DFT results

DFT-r2SCAN gives rhombohedral Zn$_4$Ga (R$\bar{3}$m, No. 166) a real dielectric function ε$_1$(633 nm) of -33 and an absorptive part ε$_2$ of the complex permittivity for 633 nm light of 16.